DFT results

r2SCAN+rVV10 with HSE06 band edges run on Pm-3m HfIr3(110) on R-3m NaScO2(10-14), fit 2 (remark: this method failed a lab check: a barrier's change between two metals on one substrate) finished: n-type Schottky barrier = 2.45 eV, p-type Schottky barrier = 3.34 eV
r2SCAN+rVV10 run on ScCl3(0001)/hexagonal MoS2(0001) finished: ideal work of separation (W_sep) = 0.226 J/m2, shortest interfacial contact distance = 3.47 Å, interfacial dipole = -0.0494 eV
r2SCAN with HSE06 band edges run on interface between CoSi2 and GaP(110) (remark: this method failed a lab check: a barrier's change between two contacts on one III–V crystal; this method failed a lab check: a barrier's change between two nitrides or other such compounds on Si or Ge) finished: n-type Schottky barrier = 1.33 eV, p-type Schottky barrier = 0.902 eV
r²SCAN run on Ti3Hf/a-SiO2 interface (remark: a learned potential made the glass) finished: eWF = 3.69 eV, metal work function after separation from the dielectric = 3.48 eV, W_sep (unrelaxed) = 3.41 J/m2